Simulation summary

* ordered Mg0.5Zn0.5O (P3m1, no. 156), +3% biaxial strain in the (0001) plane, other dimensions held: PBE+D3(BJ) energy relative to the unstrained cell 19.11 meV/atom, mean in-plane stress, positive in tension 8.050 GPa
* NiSi2 (Fm-3m, no. 225), -1.5% uniaxial strain along [001]: PET-MAD-S 1.6 (machine-learned potential) (remark: without LO-TO splitting) highest zone-center phonon frequency 354 cm-1
* c-Na3SbS4: DFT-PBEsol longitudinal speed of sound in a polycrystal 3.377 km/s, elastic Debye temperature 176.4 K
* NiAs-type CrSb (P63/mmc, no. 194): DFT-PBEsol (remark: doubtful) lattice constant c 5.783 Å; vs experiment: a = 4.13, c = 5.45 Å (NiAs type)
* YRu2Ge2 (I4/mmm): DFT-PBEsol density of states within about 0.2 eV of the Fermi level 0.550 states/eV per atom
* In2Cu3Ag3 (Pmm2, no. 25): DFT (LDA) density of states within about 0.2 eV of the Fermi level 0.315 states/eV per atom
* Cu3K3As2 (R-3m, no. 166), +3% biaxial strain in the (0001) plane, other dimensions held: HSEsol calculated band gap 2.06 eV
* SnPbBi2O6 (Pmm2, no. 25): DFT-PBE hole mass (harmonic mean over directions) 1.018 m_e